First-principles data

| crystal | symmetry | system | theory | result |
|---|---|---|---|---|
| BaCaTi2O6 | P4/mmm | at 4 GPa | r2SCAN meta-GGA | lattice constant a 3.904 angstrom; unit-cell parameter c 7.793 angstrom; ρ$_{calc}$ 5.160 g/cm³; mean nearest-neighbour distance 2.093 angstrom; smallest first-neighbour distance of calcium 2.683 angstrom; d$_{max}$ from Ca to its first coordination shell 2.761 angstrom |
| Sb2Te3 | - | sheet | PBE+D3(BJ) | ionization potential (IP) 4.9 eV |